First-principles data

Compound; Space group; Case; Method; Result
Si: the Si(001) surface with 3 P and 3 H added, and 2 Si removed, structure 47ea45; -; -; our DFT code (PBEsol); ΔE vs. initial structure -0.75 eV
CoSi2–Si junction (type B, boron fraction 1/3 in atomic layer 0, doping density N = 2 × 10²⁰ cm⁻³); -; -; our DFT code (PBE); "n-type SBH 0.479 eV; work of separation (WoS) 2.88 J/m2; EF depth into the slab bands 0.00 eV; log₁₀ ρc (p-type) -8.91 Ω cm²"
SrCdZnF6; Cmcm; -; r²SCAN; "mass density 5.05 g/cm3; E_hull (compound itself excluded from the hull) 51 meV per atom; energy of cohesion 4.13 eV per atom"
Tl2AlTeI3; P-1; -; r2SCAN+rVV10; "mass density 5.66 g/cm3; E_hull (compound itself excluded from the hull) 43 meV per atom; energy of cohesion 2.85 eV per atom"
Th2N2BrCl; P4mm; -; r²SCAN; E_form -2.33 eV per atom
Ir5Ga4Sn; I4mm; -; r²SCAN; "G 55 GPa; Young's modulus 153 GPa"
BaYCu4; Pmma; -; r²SCAN; "mass density 6.22 g/cm3; E_hull (compound itself excluded from the hull) 48 meV per atom; energy of cohesion 3.74 eV per atom; DOS at EF 0.57 per eV per atom"
BaZn2F6; C2/m; -; r2SCAN, with faces that a learned potential relaxed and DFT didn't; formation energy of a 5 nm nanoparticle from MLIP-relaxed slabs (no DFT relaxation) -3.035 eV per atom
Ni2ZrAl; Fm-3m; (110)-oriented surface, no spin; r²SCAN; WF 3.86 eV
MoC on 2.3 nm HfO2 and 0.4 nm SiO2, cap plane with 1 Sc, oxygen plane with 3 N, contact plane with 2 Re; -; -; VASP (PBE); "threshold gate voltage 0.443 V; log₁₀ Jg -5.14 A/cm²; effective work function (EWF) 4.64 eV"
Tb2W2Si2C; I4/mmm; -; r²SCAN; mean atomic volume 18.1 Å3/atom
ThBe2; P6/mmm; (10-11)-oriented surface; r²SCAN; WF 3.50 eV
K3Au3As2; R-3m; (0001)-oriented surface; HSE06, with the vacuum from r2SCAN+rVV10; "HSE06 depth of the valence band maximum below the vacuum level 2.77 eV; electron affinity χ calculated with HSE06 1.38 eV"
Cd3Zn3(BO3)4; R3; -; r2SCAN+U, scaled to measurement; Mn²⁺ emission energy (r2SCAN+U) 1.84 eV
Ca3AcCu3Si3; P21/m; -; r²SCAN; total magnetic moment per atom 0.00 μB per atom
AlGaIn2Sb4 at −0.7% strain; -; -; VASP (HSE06, coarse mesh); "band-to-band radiative recombination coefficient B 1.48 10⁻¹⁰ cm³/s; direct electron Auger coefficient Cn (log10) -29.31 cm⁶/s; log10(direct Auger coefficient Cp) -29.42 cm⁶/s; lowest indirect valley (X or L) energy above the direct valley -0.0430 eV"